First-principles data

SnTl$_2$P$_2$S$_6$ [P$\bar{3}$m1]
functional: r²SCAN with spin-orbit coupling
Rashba character of the spin texture around the conduction band minimum in r²SCAN: 0.00 %
valence-band-edge valley splitting calculated with r²SCAN: 0.000 meV

gold scandium sulfide AuScS$_2$ [R$\bar{3}$m]
functional: r²SCAN with spin-orbit coupling
Rashba character of the spin texture around the conduction band minimum in r²SCAN: 0.00 %
valence-band-edge valley splitting calculated with r²SCAN: 0.000 meV

wurtsalt ZnZrN2 [P3m1]
functional: r²SCAN with spin-orbit coupling
Rashba character of the spin texture around the conduction band minimum in r²SCAN: 77 %
fraction of the CBM spin texture along a single axis (r2SCAN): 88 %
overall proportion of CBM spin polarization along one axis from r2SCAN: 37 %
valence-band-edge valley splitting calculated with r²SCAN: 0.000 meV